Calculated properties

Formula  Symmetry  System  Method  Remark  Result  experiment
θ-Ni2Si  #194  -  DFT (LDA)  -  formation energy -0.55 eV/atom  Ni2Si (Pnma): formation enthalpy = -33.6 kcal/mol (298 K)
α-Mg  -  +2.25% [11-20] uniaxial strain  DFT-PBEsol  -  lattice constant a 3.152 Å; lattice constant c 5.126 Å; density 1.793 g/cm³; mean distance to the nearest neighbour 3.150 Å; shortest distance from Mg to its first shell of neighbours 3.150 Å; longest distance from Mg to its first shell of neighbours 3.252 Å  unstrained Mg (P63/mmc): density = 1.74 g/cm³ (cast); unstrained Mg (hexagonal, P63/mmc): a = 3.202 Å
Y3ScO6  #146  cell parameters taken from Y3AlO6  DFT-r2SCAN  -  calculated smallest direct gap 5.438 eV  -
La2Pd4Ga3Al3  P6/mmm  -  DFT-PBEsol  -  formation energy -0.82 eV/atom  -
ordered Ta1.5Nb0.5O5  #8  ε_biax = +0.75% in the (100) plane  DFT-PBEsol  -  longest distance from Nb to its first shell of neighbours 2.251 Å; strain normal to the (100) plane -0.675 %  -
Sn2SrCaTi4O12  #139  -  SevenNet-0 (machine-learned potential)  -  volume 12.2 Å³/atom  -
In3NPAs  #44  -  WC  doubtful: it includes the strain energy of another functional's geometry  formation energy 0.01 eV/atom  -
2H-SiC  #186  -0.75% [11-20] uniaxial strain  GLLB-SC  -  hole mass (harmonic mean over directions) 0.702 m_e  SiC (6H, P63mc): hole mass = 1 m_e (p-type, Hall measurements)